Computed values

At the PBEsol level, the band of the bend of H bonded to two Si (one mode per cell) at the reacting site after the step SiH2Cl* → SiH* + HCl(g) (at two bonded surface atoms (Si-SiH2Cl and Si-H)) on otherwise H-covered Si(110) (1.3 nm² cell) (remark: the product may have lower forms) shows a harmonic wavenumber of 682 cm-1.
At the RPBE//rev-vdW-DF2 level, VAl<sub>3</sub>(103) [I4/mmm] (outer planes as cut: V/Al/Al/Al at depths of 0.0/0.6/1.1/1.7 Å, axes: 3.8 × 3.8 × 8.3 Å) (remark: not checked against measurements) shows a surface energy (at mid-range chemical potentials) of 2.29 J/m².
According to HSE06 on r2SCAN geometries, an O atom (bonded to 2 Ga and 1 Zn at 1.83 to 2.02 Å) in amorphous ternary oxide containing gallium and zinc in a mole ratio of 1 to 1 (defect-free, quenched sample 2) (remark: such values missed their lab check; a learned potential made the glass) has a quadrupole coupling C_Q of ¹⁷O of 4.63 MHz.
At the transition-state theory on rev-vdW-DF2//r2SCAN+rVV10 level, the reaction O-H* + TiBr4 → O-TiBr3* + HBr on methylated amorphous SiO<sub>2</sub> with 2.8 × 10¹⁴ Si-CH<sub>3</sub>/cm² and 1.4 × 10¹⁴ OH/cm² (SiOCH model) (1.45 nm² cell, gas at 10 Pa) (remark: not checked against measurements; one patch of a glass that a learned potential made; the slab may have a lower form) shows a Arrhenius activation energy of desorption of the gaseous product (250 °C) of 0.20 eV and a log10 of the rate constant of desorption of the gaseous product in s⁻¹ (250 °C) of 12.0.
At the transition-state theory on optB88-vdW//r2SCAN+rVV10 level, (benzene)(1,3-cyclohexadiene)ruthenium adsorbed on a full inhibitor layer of acetylacetone (enol) (bound by Hacac + NH2* → C5H7O2* + NH3; 3.4 per nm²) on a-Si<sub>3</sub>N<sub>4</sub> with 4.3 NH<sub>2</sub>/nm² and 4.3 NH/nm² (1.16 nm² cell) (remark: not checked against measurements; one patch of a glass that a learned potential made; the slab has a lower form; with estimated vibrations) shows a log10 of the rate constant of molecular desorption in s⁻¹ (150 °C) of 10.2, a log10 of the rate constant of molecular desorption in s⁻¹ (250 °C) of 11.7 and a log10 of the rate constant of molecular desorption in s⁻¹ (350 °C) of 12.7.
At the r2SCAN+SOC level, RhGe<sub>4</sub> [P3<sub>1</sub>21] (r2SCAN structure) shows a mean Fermi velocity of 3.62 ×10⁵ m/s.
At the PBEsol level, non-polar orthorhombic (Pbcn) HfO2 with Ce on 6.25% of the cation sites, with the dopants filling adjacent cation planes in turn, normal to the polar phase's c axis (stress-free, Hf30Ce2O64 cell) (remark: not checked against measurements) shows an energy relative to the polar Pca21 phase of 61.8 meV per formula unit.
At the ωB97M-V//r2SCAN+rVV10 level, the reaction Sn* + 4 F* + 2 Ga(NMe2)3(g) → Sn vacancy + SnF2(NMe2)2(g) + 2 GaF(NMe2)2(g) at a top Sn atom (originally bonded to 6 F) on SnF<sub>4</sub>(001) (1.65 nm² cell) (remark: r2SCAN+rVV10 missed its lab check on which materials etch) shows an overall reaction energy per atom removed of 3.63 eV.
At the HSE06 on r2SCAN geometries level, an In atom (neighbours O at 2.05, 2.08, 2.14, 2.22, 2.28 and 2.34 Å; nearest metal Zn at 3.06 Å; 8.39 Å from the defect) at interstitial H (charge 0; as H on metal; nearest metals Ga at 1.8 Å, In at 2.0 Å, Zn at 2.4 Å, In at 2.5 Å and Ga at 2.8 Å) in amorphous In-Ga-Zn oxide (In:Ga:Zn = 3:2:1) (remark: a learned potential made the glass; the structure isn't a minimum in HSE06; this form is never the stable one in HSE06) shows a net s spin on the atom (in its PAW sphere) of -0.004 electrons, a net p spin on the atom (in its PAW sphere) of -0.002 electrons and a net d spin on the atom (in its PAW sphere) of 0.002 electrons.
At the r2SCAN with semicore states level, an O atom (bonded to 2 In and 2 Zn at 2.03 to 2.30 Å) in amorphous InGaZnO4 of low density (5.24 g/cm³) (defect-free, quenched sample 2) (remark: such values missed their lab check; a learned potential made the glass; the sign means little, as η is near 1) shows a quadrupole coupling C_Q of ¹⁷O of 2.06 MHz.
According to r2SCAN on r2SCAN+rVV10 geometries, 2H-MoS<sub>2</sub> (space group P63/mmc) doped with 2.3×10²¹ cm⁻³ arsenic occupying 6.25% of the sulfur sites (bulk layered crystal, periodic array of neutral dopants, at the undoped r2SCAN+rVV10 lattice, no spin-orbit coupling) (remark: not checked against measurements) has a calculated band gap of the undoped host of 1.030 eV.
At the r2SCAN+rVV10 level, a freestanding (-101)-oriented monoclinic ZrO<sub>2</sub> (P21/c) thin film with a thickness of 8 cation layers (with 3 NH3 taken up on each face per 35 Å² cell) (remark: not checked against measurements; some molecules are loosely bound and turn easily; sensitive to the arrangement of H; the k-mesh can miss a band edge) shows an electron affinity (from the bulk band edge, face with the higher vacuum level) of 0.72 eV and an electron affinity (from the bulk band edge, face with the lower vacuum level) of 0.24 eV.
According to transition-state theory on optB88-vdW//r2SCAN+rVV10 (no better than guessing on published processes), the initial uptake of tricarbonyl(trimethylenemethane)ruthenium after the inhibitor aniline (100 Pa; a layer with a one-molecule gap in each cell wherever it stays) on Cu2O(100) with 5.6 bridging OH per nm² (a model of copper's native oxide) versus amorphous SiO2 with 4.1 OH per nm² (precursor at 10 Pa) (remark: r2SCAN+rVV10 missed its lab check on sticking probabilities; first steps on ideal surfaces, not a film's selectivity; one patch of a glass that a learned potential made; the reference surface relaxed to a lower form; the slab has a lower form; this approach missed its lab check on selectivity; uptake on oxidised Cu is rough) has a log10 of the uptake rate on oxidised Cu over that on SiO2 (150 °C) of -14.6.
At the transition-state theory on optB88-vdW//r2SCAN+rVV10 level, the reaction Mo(PhEt)2 → C16H19Mo* + H* (by C-H scission, on the surface's metal atoms; Mo(PhEt)2 = bis(ethylbenzene)molybdenum) at a full inhibitor layer of acetylacetone (enol) (bound by Hacac → C5H7O2* + ½ H2; 3.4 per nm²), less one molecule per cell, on clean TiN(100) (1.78 nm² cell, gas at 10 Pa) (remark: not checked against measurements; a product has no bond to the surface, and might desorb; its electronic state is in doubt; with estimated vibrations) shows a log10 of the reverse rate constant in s⁻¹ (250 °C) of 7.3.
At the r2SCAN level, Cd<sub>3</sub>In [Pm-3m] (r2SCAN structure) (remark: the lattice has imaginary phonons at 295 K in one or more functionals) shows a mean Fermi velocity of 15.8 ×10⁵ m/s.
At the B2GP-PLYP-D3(BJ)//ωB97X-D3(BJ) level, the gas-phase dissociative ionization e⁻ + Zn(CF3) → Zn + CF3⁺ + 2 e⁻ (remark: not checked against measurements) shows a thermochemical threshold energy at 0 K of 9.72 eV.
According to rev-vdW-DF2, RhH(PF<sub>3</sub>)<sub>3</sub> on P-precovered Rh(111) (5.1 P/nm²) (1.57 nm² cell) has a net Bader charge on the adsorbate of -0.01 e, a work function change on adsorption of -0.11 eV and a highest harmonic wavenumber of the adsorbate of 987 cm-1.
According to HSE06, a Cu<sub>Ca</sub> center in fluorite CaF<sub>2</sub> (remark: this charge state isn't settled) has a distance from the Cu atom to its nearest neighbour, F (charge -3) of 2.65 Å and a displacement of the Cu atom from the lattice site (charge -3) of 1.15 Å.
At the r2SCAN + T-matrix level, an Al<sub>i</sub> center in GaN (charge +3) (remark: not checked against measurements; the defect's scattering is probably a little low; a weak resonance can come from the cell's size) shows a resonant phonon-scattering frequency of 3.2 THz.
According to r2SCAN on r2SCAN+rVV10 geometries, an O atom (bonded to C) of gaseous carbonyl sulfide (COS) (isolated molecule) has a Bader charge of O (ground state) of -1.09 e and a Bader charge of O (with the core hole, counting its charge) of -0.60 e.
According to RPBE//rev-vdW-DF2, the reaction SiCl2F* → SiCl2* + F* on Si-terminated Mo3Si(110) (remark: not checked against measurements) has a reaction energy (each species adsorbed separately) of 0.25 eV.
According to harmonic transition-state theory on RPBE//rev-vdW-DF2, the conversion of adsorbed SiH<sub>4</sub> and adsorbed chlorine into adsorbed SiH<sub>3</sub> and adsorbed HCl on Co/Si-terminated CoSi(100) has a log10 of the forward rate constant in s⁻¹ (200 °C, per site at unit coverages) of 5.8, a log10 of the forward rate constant in s⁻¹ (300 °C, per site at unit coverages) of 7.0, a log10 of the forward rate constant in s⁻¹ (400 °C, per site at unit coverages) of 7.9 and a log10 of the backward rate constant in s⁻¹ (300 °C, per site at unit coverages) of 11.8.
At the harmonic transition-state theory on RPBE//rev-vdW-DF2 level, the loss of one O atom from adsorbed MoOBr<sub>4</sub> to the Mo(321) surface, leaving MoBr<sub>4</sub>* and O* (remark: only an estimate, as no saddle converged; further bonds break past the saddle) shows a log10 of the forward rate constant in s⁻¹ (200 °C) of 11.0, a log10 of the forward rate constant in s⁻¹ (300 °C) of 11.3, a log10 of the forward rate constant in s⁻¹ (400 °C) of 11.4, a log10 of the backward rate constant in s⁻¹ (300 °C, per site at unit coverages) of -1.4 and a log10 of the reaction probability per collision from the gas (300 °C) of 0.0.
According to a collision-limit estimate on PBE0-D3(BJ), the gas-phase reaction CrCl4 → CrCl3 + Cl (remark: not checked against measurements) has a log10 of an upper bound on the high-pressure rate constant in s⁻¹ (200 °C) of -8.5, a log10 of an upper bound on the high-pressure rate constant in s⁻¹ (300 °C) of -4.0 and a log10 of an upper bound on the high-pressure rate constant in s⁻¹ (400 °C) of -0.9.
At the r2SCAN+rVV10 level, a surface Pt atom (bonded to 9 Pt, and to C and Mo of the adsorbate; 0.1 Å above the adsorbate-free surface's top heavy atom) beside the adsorbed product of the step Mo(CO)6 → Mo(CO)5* + CO* on adsorbate-free Pt (111) facet (coverage 0.94 per nm²) (remark: the program warned about the relaxation's electronic state; the product may have lower forms) shows a shortest bond length Pt-Pt of 2.68 Å, a longest bond length Pt-Pt of 3.12 Å, a bond length Pt-C (to the adsorbate) of 2.14 Å and a bond length Pt-Mo (to the adsorbate) of 2.65 Å.
At the r2SCAN+rVV10//rev-vdW-DF2 level, the reaction Sc(C2H5)Cp2* → Sc(C2H4)Cp2* + H* on Al/Sc-terminated Al3Sc(111) (remark: this method puts whole depositions too far uphill) shows a reaction energy (each species adsorbed separately) of -0.15 eV.
At the transition-state theory on HSE06-D3(BJ)//r2SCAN+rVV10 with a ωB97M-V cluster correction level, the reaction Cl* + H* → HCl(g) (recombinative desorption) at the two atoms of one dimer (Si-Cl and Si-H) on otherwise H-covered Si0.25Ge0.75(001)-2×1 (2.51 nm² cell) (remark: r2SCAN+rVV10 missed its lab check on barriers; one random arrangement of the alloy; the products lie above the transition state) shows a log10 of the rate constant of crossing the barrier in s⁻¹ (300 °C) of -10.9, a log10 of the rate constant of crossing the barrier in s⁻¹ (400 °C) of -7.2 and a log10 of the rate constant of crossing the barrier in s⁻¹ (500 °C) of -4.5.
According to HSE06, a C<sub>O</sub> center in monoclinic HfO<sub>2</sub> (charge -1, spin 1/2, on the O site with 4 Hf at a mean 2.20 Å, about C1 symmetry, nucleus: Hf with 6 O at 2.05 to 2.29 Å and 1 C at 2.18 Å, 2.18 Å from the atom with the most spin) (remark: this charge is never the stable one) has a net spin on the atom (in its Voronoi cell) of 0.018 electrons, a net s spin on the atom (in its PAW sphere) of 0.001 electrons, a net p spin on the atom (in its PAW sphere) of 0.002 electrons and a net d spin on the atom (in its PAW sphere) of 0.009 electrons.
According to LAK + Boltzmann transport with a constant mean free path, SrMg [Pm-3m] (r2SCAN structure) (remark: the same calculation in r2SCAN missed its lab check) has an apparent carrier density from the size of the mean Hall coefficient at 295 K of 6.36 ×10²² cm⁻³ and a Hall mobility at 295 K per nm of mean free path of 0.706 cm²/(V s).
At the r2SCAN-D4/SMD//B3LYP-D4 level, the aqueous cleavage of the Si-N bond of Si(OH)3-NHSiH3 (a cluster model of silicon nitride) by HF with acetic acid (3 further explicit waters, etchant at 1 mol/L, its parts already together, associative path) (remark: this method missed its lab check; the change with temperature is unreliable; ωB97M-V's Si-N barriers are far below those from measured etch rates) shows a log10 of the Eyring rate per bond in s⁻¹ (80 °C, 1 mol/L of preassociated etchant) of 6.8.
At the LAK + Boltzmann transport with a constant mean free path level, LaNiIn [P-62m] (r2SCAN structure) (remark: the same calculation in r2SCAN missed its lab check; so anisotropic that a polycrystal's value can lie far from the mean) shows an apparent carrier density from the size of the mean Hall coefficient at 295 K of 2.21 ×10²² cm⁻³ and a Hall mobility at 295 K per nm of mean free path of 1.69 cm²/(V s).
According to rev-vdW-DF2, the loss of one H atom from adsorbed CHOH to the Cu(111) surface, leaving HCO* and H* (remark: not checked against measurements) has a reaction energy (each species adsorbed separately) of -0.18 eV.